When a Ca interstitial in monoclinic zirconium(IV) oxide (in the lowest form on its migration path) is calculated with HSE06 (remark: a rival form or path lies close; not checked against measurements), the lowest eigenvalue of the elastic dipole tensor in charge state +2, with the Fermi level at the VBM (positive for lattice expansion) is 10.1 eV, the intermediate principal component of the defect elastic dipole in charge state +2, Fermi energy at the valence-band maximum, positive for a defect that expands the host is 22.7 eV and the largest principal elastic dipole component, q = +2, Fermi level referenced to and set at the VBM (positive sign for lattice dilation) is 24.9 eV.

When P on N's site in wurtzite GaN (space group P63mc) (in its lowest form at each charge) is calculated with HSE06 (remark: not checked against measurements), the lowest eigenvalue of the elastic dipole tensor in charge state 0 (positive for lattice expansion) is 17.7 eV, the intermediate principal elastic dipole component, charge 0 (sign convention: positive = expansive) is 17.7 eV and the largest principal value of the elastic dipole tensor in charge state 0 (positive for lattice expansion) is 18.6 eV.